{"compound": "Co2NiRuSi8", "space_group": "I4/mmm", "method": "DFT (PBE)", "remark": "doubtful: it includes the strain energy of another functional's geometry", "enthalpy of mixing ΔH_mix from the P4/mmm end members CoNiSi4 and CoRuSi4 [meV per atom]": 1.907}